First-principles data

r²SCAN+U predicts that Co₃OF₅ (P1̄, no. 2) has an effective density of states at the valence band edge at room temperature of 7.2e+20 cm^-3, a separation of the two highest valence bands in the VBM spin channel of 0.02 eV and an energy spacing ΔE between the α- and β-spin valence-band tops of 0.10 eV.